{"compound": "GeS2 in the amorphous state", "system": "one triplet O2 molecule, at one cell's lowest site, centred 3.1 Å from the nearest atom of the undisturbed glass, closest contact O to S 3.09 Å, at rest", "method": "r2SCAN+rVV10", "remark": "a learned potential made the glass; the search can miss sites where the gas takes an electron or reacts", "harmonic wavenumber of the guest with the glass held still (highest mode) [cm-1]": 1600, "harmonic wavenumber of the guest with the glass held still (2nd highest mode) [cm-1]": 120, "harmonic wavenumber of the guest with the glass held still (3rd highest mode) [cm-1]": 110, "harmonic wavenumber of the guest with the glass held still (4th highest mode) [cm-1]": 80, "harmonic wavenumber of the guest with the glass held still (5th highest mode) [cm-1]": 70, "harmonic wavenumber of the guest with the glass held still (6th highest mode) [cm-1]": 30}
{"compound": "Hf2Si2O5N2 in the amorphous state", "system": "one Ar atom, at one cell's lowest site, centred 2.68 Å from the nearest atom of the undisturbed glass, closest contact Ar to O 2.84 Å, at rest", "method": "r2SCAN+rVV10", "remark": "a learned potential made the glass", "harmonic wavenumber of the guest with the glass held still (highest mode) [cm-1]": 160, "harmonic wavenumber of the guest with the glass held still (2nd highest mode) [cm-1]": 120, "harmonic wavenumber of the guest with the glass held still (3rd highest mode) [cm-1]": 80}
{"compound": "GeO2 in the amorphous state", "system": "one H2O molecule, at one cell's lowest site, centred 1.74 Å from the nearest atom of the undisturbed glass, closest contact H to O 1.75 Å, at rest", "method": "r2SCAN+rVV10", "remark": "a learned potential made the glass", "harmonic wavenumber of the guest with the glass held still (highest mode) [cm-1]": 3710, "harmonic wavenumber of the guest with the glass held still (2nd highest mode) [cm-1]": 3300, "harmonic wavenumber of the guest with the glass held still (3rd highest mode) [cm-1]": 1590, "harmonic wavenumber of the guest with the glass held still (4th highest mode) [cm-1]": 810, "harmonic wavenumber of the guest with the glass held still (5th highest mode) [cm-1]": 630, "harmonic wavenumber of the guest with the glass held still (6th highest mode) [cm-1]": 440}
{"compound": "GeSe in the amorphous state", "system": "one Ar atom, at one cell's bottleneck, in a ring of 7 Ge and 6 Se atoms, centred 2.15 Å from the nearest atom of the undisturbed glass, closest contact Ar to Ge 2.80 Å, at the transition state", "method": "r2SCAN+rVV10", "remark": "a learned potential made the glass; bonds of the glass change", "harmonic wavenumber of the guest with the glass held still (highest mode) [cm-1]": 210, "harmonic wavenumber of the guest with the glass held still (2nd highest mode) [cm-1]": 190}